Formula  System  Functional  Remark  Mean H-Si ICOHP for added H bonded to 1 Si [eV]  ICOBI-derived mean bond order of H–Si bonds formed by added H having 1 Si in the first coordination shell
initially bare Si(100), with buckled dimers (p(2×2)), after adsorbing 6.8 HBr per nm²  1.18 nm² cell  r2SCAN+rVV10  a rebuilt layer, which a real surface needn't reach; from a provisional projection  -6.16  0.93